Computed values

1. O-deficient site (V_O) with added H close to the a-La2O3/a-SiO2 interface, 6.0 Å from interface 1 on the amorphous SiO2 side: DFT-r2SCAN (remark: one site in one model; includes a wider rearrangement of the stack; the same calculation in HSE06 missed its lab check) transition level above valence band of amorphous La2O3 (+1/0) 1.86 eV, transition level above valence band of amorphous La2O3 (0/-1) 2.76 eV
2. missing O atom near the interface of amorphous La2O3 with amorphous HfO2, a-La2O3 side, 2.3 Å from interface 1, site with 4 La nearest neighbors: HISS (remark: one site in one model; a metastable level in HSE06; includes a wider rearrangement of the stack; the same calculation in HSE06 missed its lab check) transition level above valence band of amorphous La2O3 (+1/0) 4.30 eV